First-principles data

| formula | symmetry | system | theory | result |
|---|---|---|---|---|
| SnTi2Zn | P4/mmm, #123 | Al_Sn, on 1 of 8 sublattice sites | r²SCAN+SOC | density of states within about 0.4 eV of the Fermi level 0.721 states/eV per atom |
| O4TaW | - | (100) thin film, ~8 Å thick ({001} of the parent tetragonal lattice), outermost Ta replaced by Ru | DFT-HSE06 | net magnetic moment 0.00 μB/atom |
| defect chalcopyrite CdAl2S4 | I-4 | Si substituting for Al (site 2 of 2), 1 in 10 | DFT-PBEsol | substitution energy 2.82 eV |
| Ru2Co5 | R-3m | - | DFT-PBEsol | bulk modulus 255 GPa |
| Co2AlSi2 | P-3m1 | Ni substituting for Co, 1 in 18 | HLE17 | density of states within about 0.4 eV of the Fermi level 0.306 states/eV per atom |
| AgBiF2S | Cmcm, #63 | (110) surface plane, 11.0 Å thin film | DFT-PBEsol | ionization energy 5.98 eV |
| Rb2CdZn2S4 | C2/m | - | DFT-PBEsol | volume 23.7 Å³/atom |
| O7Sc2V2 | C2/m, #12 | S_O (2-fold site), S doping level: 7.14% | PBEsol+SOC | net spin moment of the cell 3.998 μB; largest spin moment on one atom 0.953 μB; largest orbital moment on one atom, in size 0.024 μB |